Simulation summary

Q: What does RPBE on r2SCAN geometries give for Cu substituting for Ti in amorphous Ru50Ti50 (mean of the per-site values) (remark: the same calculation in r2SCAN missed its lab check; a learned potential made the glass; only 1 site gave a value; sites were chosen for an easy hop of the host's atom)?
A: The ΔQ relative to Ti self-diffusion (ΔE_m − E_b, vacancy mechanism, E_b > 0 for attraction) is -0.15 eV.

Task: estimate the DFT-r2SCAN result for Al substituting for Ti in amorphous Ti42Si8N50 (mean of the per-site values) (remark: not checked against measurements; a learned potential made the glass; other atoms move most in some hops; some hops differ from the host atom's; sites were chosen for an easy hop of the host's atom).
Answer: ΔQ relative to Ti self-diffusion (ΔE_m − E_b, vacancy mechanism, E_b > 0 for attraction) -0.81 eV

Task: estimate the PBEsol on r2SCAN geometries result for Au substituting for Ti in amorphous Ti42C17N41 (mean of the per-site values) (remark: not checked against measurements; a learned potential made the glass; some hops differ from the host atom's; some hops don't start from their lowest state; only 2 sites gave a value; sites were chosen for an easy hop of the host's atom).
Answer: ΔQ relative to Ti self-diffusion (ΔE_m − E_b, vacancy mechanism, E_b > 0 for attraction) -1.61 eV

Q: What does DFT-r2SCAN give for Mg substituting for Ti in amorphous Ti42Si8N50 (mean of the per-site values) (remark: not checked against measurements; a learned potential made the glass; some hops don't start from their lowest state; other atoms move most in some hops; some hops differ from the host atom's; only 2 sites gave a value; sites were chosen for an easy hop of the host's atom)?
A: The ΔQ relative to Ti self-diffusion (ΔE_m − E_b, vacancy mechanism, E_b > 0 for attraction) is -0.60 eV.

Q: What does DFT-r2SCAN give for Cu substituting for Ti in amorphous Ti42C17N41 (mean of the per-site values) (remark: not checked against measurements; a learned potential made the glass; some hops end in hardly any well; some hops differ from the host atom's; sites were chosen for an easy hop of the host's atom)?
A: The ΔQ relative to Ti self-diffusion (ΔE_m − E_b, vacancy mechanism, E_b > 0 for attraction) is -0.99 eV.

Task: estimate the PBEsol on r2SCAN geometries result for Ta on Ti's site in amorphous Ti42Si8N50 (mean over sites) (remark: not checked against measurements; a learned potential made the glass; other atoms move most in some hops; sites were chosen for an easy hop of the host's atom).
Answer: ΔQ relative to Ti self-diffusion (ΔE_m − E_b, vacancy mechanism, E_b > 0 for attraction) 0.32 eV

Q: What does DFT-r2SCAN give for Al substituting for Ti in amorphous Ru50Ti50 (mean of the per-site values) (remark: this method missed its lab check; a learned potential made the glass; only 1 site gave a value; sites were chosen for an easy hop of the host's atom)?
A: The ΔQ relative to Ti self-diffusion (ΔE_m − E_b, vacancy mechanism, E_b > 0 for attraction) is 0.13 eV.

Q: What does DFT-r2SCAN give for W substituting for Ti in amorphous Ti42Si8N50 (mean of the per-site values) (remark: not checked against measurements; a learned potential made the glass; other atoms move most in some hops; sites were chosen for an easy hop of the host's atom)?
A: The ΔQ relative to Ti self-diffusion (ΔE_m − E_b, vacancy mechanism, E_b > 0 for attraction) is 0.66 eV.